Simulation summary

| formula | space group | case | method | result |
|---|---|---|---|---|
| Sr2CoAl2O7 | P-421m | - | r²SCAN | density ρ 3.93 g/cm^3; energy relative to competing phases 87 meV atom⁻¹; crystal binding energy relative to isolated atoms 5.65 eV per atom |
| Cs2Cd3Sn2 | #166 | spin-unpolarized | r²SCAN | density ρ 3.97 g/cm^3; crystal binding energy relative to isolated atoms 1.75 eV per atom |